DD-PBE0 on HSE06 geometries predicts that Cr on Hf's site in HfZrO4 (Pc) (polar orthorhombic phase, Hf and Zr in alternate (001) planes, charge +1, spin 1/2, about C1 symmetry, nucleus: Zr with 7 O at 2.03 to 2.30 Å, 3.33 Å from the atom with the most spin) (remark: not checked against measurements; may be spin-contaminated) has a CQ(⁹¹Zr) of -31.6 MHz. hybrid DFT (HSE06) predicts that an Al vacancy near the interface of a Si3N4 layer on the polar faces of Al0.25Ga0.75N (d = 3.9 Å from interface 2 into Al0.25Ga0.75N, (000-1) N-face of Al0.25Ga0.75N abutting Si3N4, NN: 4 N) (remark: one site in one model; this method missed its lab check) has an A_iso(14N) of the atom with the highest spin population, q = +1 of 8.0 MHz. RPBE predicts that an N(Si)2 dangling-bond defect near the interfaces of Si3N4 with the polar faces of GaN (5.5 Å into the amorphous Si3N4 from interface 1, the Ga face, (0001), of GaN against Si3N4, total charge 0, reaction: N• + H2 → N-H + H) (remark: one path at one site in one model; not checked against measurements) has a ΔE_rxn (separated reactants → separated products) of 0.25 eV. DFT (r2SCAN) gives an O vacancy holding two H (charge +2) in amorphous In-Zn oxide (In:Zn = 5:1) (remark: not checked against measurements; a learned potential made the glass; without the cell's charged background, about 0.2 eV higher per unit of positive charge; with the core hole its sign may differ; some sites include a lasting rearrangement of the glass) an initial-state O 1s ⟨EB(with defect) − EB(without defect)⟩ over the same non-OH O atoms within 4 Å of the defect (average of 7 sites) of 0.16 eV, an initial-state O 1s binding energy shift (averaged over non-hydroxyl O within 4 Å of the defect, relative to the same atoms in the defect-free structure, minimum of 7 sites) of 0.07 eV and a defect-induced change in the average initial-state 1s binding energy of the same non-hydroxyl oxygen atoms within 4 Å of the defect (maximum across 7 sites) of 0.24 eV. rev-vdW-DF2 gives the bond scission of adsorbed CH2C(O)CHCC that gives CHC(O)CHCC* and H* on rhodium (100) (remark: not checked against measurements) an energy of reaction with all species adsorbed separately of 0.37 eV. RPBE predicts that Mg substituting on the Al site at the (211) twin interface in the θ phase CuAl2 (areal solute density 1/0.74 nm⁻²) (remark: not checked against measurements) has a segregation energy at the most stable site, relative to a substitutional site in bulk CuAl2 (negative = favorable segregation) of -0.29 eV. harmonic transition-state theory on rev-vdW-DF2 predicts that the reaction IrCl(CO)3* → IrCl(CO)2* + CO* on Al/Ir-terminated IrAl(110) precovered with 2.0 CH3CH(CH2)CH3 per nm² (1.02 nm² cell) (remark: this method missed its lab check on clean surfaces' barriers; a bond is so stretched that an adsorbate may be little more than its pieces; an adsorbed state may be short-lived; it may split as it lands; may be too fast, as any rise to the separated fragments isn't counted; further bonds break past the saddle) has a base-10 logarithm of the forward reaction rate constant in s⁻¹ at 200 °C of 8.8, a base-10 logarithm of the forward reaction rate constant in s⁻¹ at 300 °C of 9.6 and a base-10 logarithm of the forward reaction rate constant in s⁻¹ at 400 °C of 10.1. DFT (r2SCAN) predicts that a Ga atom (bonded to 4 O; 3.81 Å from the defect) at interstitial H (charge -1; as a hydroxyl; nearest metals Ga at 2.5 Å, Zn at 2.7 Å, Ga at 2.8 Å, Zn at 2.9 Å and In at 2.9 Å) in amorphous mixed oxide of indium, gallium and zinc in the atomic proportions 1:3:6 (remark: such values missed their lab check; a learned potential made the glass; metals trap two of the electrons, and in HSE06 such forms are almost never as stable as charge +1; includes a lasting rearrangement of the glass) has a ⁷¹Ga quadrupolar coupling constant C_Q of 12.3 MHz and an electric field gradient asymmetry parameter of 0.35. LAK on r2SCAN geometries gives a Zn atom (bonded to 4 O; 3.76 Å from the defect) at an O vacancy holding one H (charge +1; as H on metal; the missing O was bonded to 4 Zn; nearest metals Zn at 1.6 Å, Zn at 2.0 Å, Zn at 2.1 Å, Zn at 2.9 Å and Zn at 3.5 Å) in amorphous GaZnO_x (Ga/Zn = 1/5) (remark: such values missed their lab check; a learned potential made the glass; the sign means little, as η is near 1) a C_Q(⁶⁷Zn) of 23.6 MHz. PBEsol on r2SCAN geometries predicts that the recoil ejection of Hf(OH) from the surface of amorphous HfO2 with 6.7 OH per nm² (kick along the outward normal to the group Hf(OH) as a whole, which has 6 Hf-O bonds to the surface and whose Hf lies 2.22 Å below the highest atom, 1.19 nm² cell at 0 K) (remark: not checked against measurements; a learned potential made the glass) has an energy to remove a neutral Hf(OH) fragment to infinity without any relaxation of 19.87 eV. LAK on r2SCAN geometries gives a Zn atom (bonded to 4 O; 3.41 Å from the defect) at an O vacancy (charge +2; the missing O was bonded to 2 In and 1 Ga; nearest metals Ga at 2.1 Å, In at 2.2 Å, In at 2.3 Å, In at 3.1 Å and Zn at 3.4 Å) in amorphous mixed oxide of indium, gallium and zinc in the atomic proportions 3:1:1 (remark: such values missed their lab check; a learned potential made the glass) a C_Q(⁶⁷Zn) of 35.6 MHz. r2SCAN ΔSCF on r2SCAN+rVV10 geometries predicts that an N atom (bonded to 2 C and Zr; one of 2 alike) of intact adsorbed Zr(NEtMe)4 on clean (111) surface of iridium (at a coverage of 0.63/nm²) (remark: not checked against measurements) has a core-level N 1s binding-energy shift (relative to N bonded to 2 C and Zr in gaseous Zr(NEtMe)4, after adding the adsorbate-free surface's work function) of 0.24 eV, an initial-state part of the N 1s shift (relative to N bonded to 2 C and Zr in gaseous Zr(NEtMe)4, after adding the adsorbate-free surface's work function) of 1.93 eV and a final-state (screening) part of the N 1s shift (relative to N bonded to 2 C and Zr in gaseous Zr(NEtMe)4, after adding the adsorbate-free surface's work function) of -1.69 eV.